| Crystal | Space group | System | Method | Result |
|---|---|---|---|---|
| ZnRbSb2 | P21/c | - | DFT-r2SCAN | atomic volume 35.0 Å3/atom |
| L12 yttrium trialuminide | Pm-3m | - | isotropic Eliashberg theory in r²SCAN | superconducting critical temperature T_c (isotropic Migdal–Eliashberg, r2SCAN) 0.0 K |
| Sc2TaN3 | P63/mmc | - | DFT-r2SCAN | atomic volume 10.9 Å3/atom |
| BiPb6 | R-3m | - | r²SCAN+rVV10 | net magnetization 0.00 Bohr magnetons per atom |
| Sc2HfZrN4 | P4/mmm | - | DFT-r2SCAN | ρ_calc 7.47 g/cm^3; decomposition energy ΔE_d (compound minus competing phases) 4 meV/atom; cohesion energy 7.02 eV/atom; density of states at the Fermi level 0.21 per eV per atom |
| AuLiAs2I8 | C2 | - | r²SCAN, of the electrons alone, at long wavelengths | refraction index 2.358; linear birefringence 0.336 |
| NbZr2C3 | P-3m1 | - | PBEsol, Reuss's bound at 300 K | Reuss lower bound on the bulk modulus at T = 300 K from GGA-PBEsol 255.8 GPa |
| WNb | Cmmm | - | DFT-r2SCAN | smallest principal value of the plasma frequency tensor 6.27 eV; plasma frequency maximized over polarization directions 7.61 eV; root mean square Fermi velocity 7.51 10⁵ m/s; ρλ 7.9 10⁻¹⁶ Ω m²; minimum ρλ over the transport axes 6.8 10⁻¹⁶ Ω m²; worst-axis ρλ product 10.0 10⁻¹⁶ Ω m² |
| Ga5PtSc | P4/mmm | - | DFT-PBEsol | electrical resistivity at 300 K 19.8 uOhm cm |
| α-diplatinum silicide | - | - | isotropic Eliashberg theory in r²SCAN | superconducting critical temperature T_c (isotropic Migdal–Eliashberg, r2SCAN) 0.0 K |
| CuLi3Si | P-6m2 | - | r²SCAN+rVV10 | net magnetization 0.07 Bohr magnetons per atom |
| Hg2MoO4 (mercury(I) molybdate) | P2/c | - | r²SCAN+D4 | electron density-of-states effective mass 0.80 m₀; minimum CB to CB+1 separation ΔE_min around the CBM 0.87 eV; electron effective mass in the lightest direction 0.53 m₀; m*_e along the heaviest axis 1.42 m₀; interband spacing to the next-higher band at the electron band edge 1.00 eV; hole density-of-states effective mass 1.22 m₀ |
| YLa | P4/mmm | - | DFT-r2SCAN | ρ_calc 5.27 g/cm^3; cohesion energy 3.98 eV/atom; density of states at the Fermi level 1.31 per eV per atom |
| CdGe2O5 | P-1 | - | DFT-r2SCAN | largest principal effective mass of holes 9.87 m₀; energy separation to the next band at the valence band maximum 0.38 eV; minimum CB to CB+1 separation ΔE_min around the CBM 3.36 eV; minimum splitting between the top two valence bands near the VBM 0.08 eV |
| ZrYGe2 | Amm2 | - | DFT-PBE | spin polarization P of the electric current (P < 0 for minority spin) 0.0 % |
| Ti2CaSrO6 | Pmc21 | - | r²SCAN+rVV10 | ρ_calc 4.61 g/cm^3; decomposition energy ΔE_d (compound minus competing phases) 14 meV/atom; cohesion energy 6.61 eV/atom |
| LiCdIn | P-6m2 | - | DFT-r2SCAN | ρ_calc 5.92 g/cm^3; decomposition energy ΔE_d (compound minus competing phases) 42 meV/atom; cohesion energy 1.90 eV/atom; density of states at the Fermi level 0.23 per eV per atom |
| InBrF2 | C2/m | - | derived from perturbation theory for the dielectric response (r²SCAN) | in-plane birefringence Δn 0.077 |
| PtHg | P4/mmm | - | DFT-PBEsol | logarithmically averaged phonon energy ħω_log 8.5 meV; λ_ep⟨(ħω)²⟩ 15 meV² |
| SnTiO4 | Cmmm | - | r²SCAN with independent particles and G0W0's gap, at long wavelengths | long-wavelength birefringence in the independent-particle approximation 0.186; index of refraction n(λ → ∞) at the independent-particle level 2.14 |
| IrSbAs | P21/c | - | DFT-r2SCAN | net magnetization 0.00 Bohr magnetons per atom |
| Al2GeI8 | C2/m | - | optB86b-vdW | net magnetization 0.00 Bohr magnetons per atom |
| Sc2ON | R-3m | - | DFT-r2SCAN | net magnetization 0.00 Bohr magnetons per atom |
| RhSc2Br2 | P-3m1 | - | r²SCAN+rVV10 | ρ_calc 5.06 g/cm^3; decomposition energy ΔE_d (compound minus competing phases) 167 meV/atom; cohesion energy 4.77 eV/atom; density of states at the Fermi level 0.50 per eV per atom |
| Dy2OS2 | Pnma | - | DFT-r2SCAN | largest principal value of the r2SCAN BTE lattice thermal conductivity tensor at 300 K 7.06 W/(m·K); Λ_50 at 300 K (phonon BTE, r2SCAN) 42.3 nm; isotropic average of the lattice thermal conductivity tensor at 300 K without isotopic disorder (phonon Boltzmann equation, r2SCAN meta-GGA) 4.39 W/(m·K); four-phonon scattering fraction for heat-carrying modes at 300 K from the Boltzmann transport equation with r2SCAN 5 % |
| Rh2LuLi | Fm-3m | wavelength: 633, thickness: 10 | DFT-PBEsol | spectrally averaged (700–1350 nm) volume-normalised absorption of a small nanosphere in water 2.9 μm² per μm³; avg. imaginary dielectric constant from band-to-band transitions (800–2500 nm) 45.8 |
| PbSnC2N4 | Pmc21 | - | r²SCAN+rVV10 | net magnetization 0.00 Bohr magnetons per atom |
| CsNbO3 | Pm-3m | - | r²SCAN+rVV10 | net magnetization 0.00 Bohr magnetons per atom |
| Pd4PtZnSe | P4/mmm | - | DFT-r2SCAN | computed energy gap 0.00 eV |
| Zn4TeS3 | P-43m | - | DFT-r2SCAN | ρ_calc 4.65 g/cm^3; decomposition energy ΔE_d (compound minus competing phases) 55 meV/atom; cohesion energy 2.95 eV/atom |
| TaRh2Ir | I4/mmm | - | DFT-r2SCAN | net magnetization 0.00 Bohr magnetons per atom |
| PdZnBi2O6 | P21/c | - | DFT-r2SCAN | computed energy gap 0.93 eV |